{"formula": "γ-GaSe", "sg": "R3m", "xc": "r²SCAN+D3(BJ)", "effective mass of electrons [m_e]": 0.14, "experimental value": "GaSe (hexagonal, P63/mmc): electron mass = 1.6 m_e (along c)"}
{"formula": "tantalum molybdenum nitride TaMoN2", "sg": "P3m1", "case": "(11-20) surface, slab thickness = 6.1 Å", "xc": "PBE", "remark": "doubtful: it includes the strain energy of another functional's geometry", "γ_surf [J m⁻²]": 1.21}
{"formula": "zirconium nickel nitride Zr4Ni2N", "sg": "Fd-3m", "case": "Ti on the Zr site (6-fold site), 1 of 16 replaced", "xc": "r2SCAN", "substitution energy E_sub [eV]": 0.00}
{"formula": "intermetallic Mn2FeCoNi12", "sg": "I4/mmm", "xc": "PBE+rVV10L", "remark": "doubtful: it includes the strain energy of another functional's geometry", "E_f [eV atom⁻¹]": -0.06}